Simulation summary

bare GaN(10-10), band of the rock of CH3 bonded to Si (the 3rd highest in wavenumber of 3 such; one mode per cell) at the reacting site after the step SiMe3(NMe2) → SiMe3* + NMe2*, 1.0 nm² cell
functional: r²SCAN+rVV10
remark: not checked against measurements; the product may have lower forms
infrared intensity per cell for polarization perpendicular to the surface: 0.0 km/mol

Si(001)-(2×1):H surface (termination intact outside the sites involved), band of the umbrella of SiH3 bonded to Ge (one mode per cell) at the reacting site after the step SiH3CH3(g) → SiH3* + CH3* (at the two atoms of one dimer (bare Si and bare Ge)), 2.4 nm² cell
functional: r²SCAN+rVV10
remark: not checked against measurements; the product may have lower forms
infrared intensity per cell for polarization perpendicular to the surface: 130 km/mol

α-cristobalite SiO2(101) surface with 4.9 single silanol groups per nm², band of the O-H stretch of hydrogen-bonded OH bonded to Hf and Si (one mode per cell) at the reacting site before the step O-HfBr3* + H2O → O-HfBr2(OH)* + HBr (earlier: HfBr4 binds at O-H and loses Br as HBr), 1.6 nm² cell
functional: PBEsol
remark: not checked against measurements; rough, from few k-points
IR band intensity per simulation cell (sum over both field directions parallel to the surface): 860 km/mol

La2O3(0001) (hexagonal, hydroxylated, 10.0 OH/nm²), band of the rock of CH3 bonded to Si (mixed with the antisymmetric Si-C stretch of CH3 bonded to Si; the lower in wavenumber of 2 such; 2 modes per cell) at the reacting site after the step O-H* + SiMe3(NMe2) → O-SiMe3* + HNMe2, 1.2 nm² cell
functional: PBEsol
remark: not checked against measurements; one of several forms of this termination; the product may have lower forms
infrared intensity per cell for polarization perpendicular to the surface: 0.6 km/mol

bare cobalt (0001) substrate, band of the antisymmetric deformation of CH3 bonded to C (2 modes per cell) at the reacting site after the step EtSH → SEt* + H* (EtSH dissociates at a bond to H), 0.8 nm² cell
functional: PBEsol
remark: not checked against measurements; the product may have lower forms
infrared intensity per cell for polarization perpendicular to the surface: 3.8 km/mol

bare Ir(111), band of the Si-H stretch of SiH2 bonded to three Ir (the lower in wavenumber of 2 such; one mode per cell) at the reacting site before the step SiH3* → SiH2* + H* (earlier: SiH4 dissociates at its bond to H), 1.0 nm² cell
functional: rev-vdW-DF2
remark: not checked against measurements; one H had left the Si atom beforehand, which the equation doesn't show
infrared intensity per cell for polarization perpendicular to the surface: 8.9 km/mol

amorphous InGaZnO4 with 6.9 OH per nm², band of the antisymmetric C-H stretch of CH3 bonded to C (6 modes per cell) at the reacting site after the step O-H* + Si(OEt)4 → O-Si(OEt)3* + EtOH, 1.2 nm² cell
functional: PBEsol
remark: not checked against measurements; one small patch, and a learned potential made the glass; the product may have lower forms
infrared intensity per cell for polarization perpendicular to the surface: 27 km/mol

bixbyite Y2O3(111) hydroxylated to 3.1 bridging OH groups per nm², band of the bend of OH bonded to three Y (the higher in wavenumber of 2 such; one mode per cell) at the reacting site before the step O-H* + SiMe3(NMe2) → O-SiMe3* + HNMe2, 1.9 nm² cell
functional: PBEsol
remark: not checked against measurements
infrared intensity per cell for polarization perpendicular to the surface: 0.4 km/mol

hydroxylated m-HfO2(-111) with 2.3 terminal and 2.3 bridging OH groups per nm², band of the wag of CH2 bonded to Al and C (mixed with the rock of CH3 bonded to C; 2 modes per cell) at the reacting site after the step O-H* + AlEt3 → O-AlEt2* + C2H6, 1.3 nm² cell
functional: PBEsol
remark: not checked against measurements; the product may have lower forms; rough, from few k-points
IR band intensity per simulation cell (sum over both field directions parallel to the surface): 10 km/mol

hydroxylated α-Al2O3(0001) surface with 15.3 bridging OH groups per nm², band of the O-H stretch of hydrogen-bonded OH bonded to two Al (the higher in wavenumber of 2 such; one mode per cell) at the reacting site before the step O-SiMe3* + Al2Me6 → O-Al2Me5* + SiMe4 (earlier: SiMe3(NMe2) binds at O-H and loses NMe2 as HNMe2), 1.4 nm² cell
functional: rev-vdW-DF2
remark: not checked against measurements
infrared intensity per cell for polarization perpendicular to the surface: 130 km/mol

bare molybdenum (110) substrate, band of the in-plane vibration of H bonded to three Mo (mixed with the up-and-down vibration of H bonded to three Mo; 2 modes per cell) at the reacting site after the step NH2* → NH* + H* (earlier: NH2 is adsorbed alone), 1.1 nm² cell
functional: PBEsol
remark: not checked against measurements; the product may have lower forms
infrared intensity per cell for polarization perpendicular to the surface: 0.2 km/mol

bare W(110), band of the W-O stretch of O bonded to Mo and three W (mixed with the Mo-O stretch of O bonded to Mo and three W; the 2nd highest in wavenumber of 3 such; 2 modes per cell) at the reacting site after the step MoO2Cl* → MoO2* + Cl* (earlier: MoO2Cl2 dissociates at its bond to Cl), 1.1 nm² cell
functional: rev-vdW-DF2
remark: not checked against measurements; other bonds also changed, which the equation doesn't show; the product may have lower forms
infrared intensity per cell for polarization perpendicular to the surface: 0.6 km/mol

adsorbate-free β-Si3N4(0001) surface, band of the umbrella of CH3 bonded to N (mixed with the antisymmetric deformation of CH3 bonded to N; one mode per cell) at the reacting site after the step SiMe3(NMe2) → SiMe3* + NMe2*, 1.5 nm² cell
functional: rev-vdW-DF2
remark: not checked against measurements; the product may have lower forms
infrared intensity per cell for polarization perpendicular to the surface: 2.5 km/mol

bare aluminum (111) substrate, band of the antisymmetric C-H stretch of CH3 bonded to Si (6 modes per cell) at the reacting site before the step SiMe3* → SiMe2* + Me* (earlier: SiMe3(NMe2) dissociates at its bond to NMe2), 1.1 nm² cell
functional: rev-vdW-DF2
remark: not checked against measurements
infrared intensity per cell for polarization perpendicular to the surface: 26 km/mol

H-passivated 4H-SiC(0001) with one H per top-layer Si atom, band of the antisymmetric C-H stretch of CH3 bonded to N (the highest in wavenumber of 3 such; 3 modes per cell) at the reacting site after the step Si-H* + Hf(NMe2)4 → Si-Hf(NMe2)3* + HNMe2, 1.0 nm² cell
functional: rev-vdW-DF2
remark: not checked against measurements; the product may have lower forms
infrared intensity per cell for polarization perpendicular to the surface: 0.1 km/mol

bare rhodium (111) substrate, band of the antisymmetric N-H stretch of NH2 bonded to N and Rh (one mode per cell) at the reacting site after the step N2H4 → NHNH2* + H* (N2H4 dissociates at a bond to H), 1.0 nm² cell
functional: rev-vdW-DF2
remark: not checked against measurements; the product may have lower forms
infrared intensity per cell for polarization perpendicular to the surface: 0.0 km/mol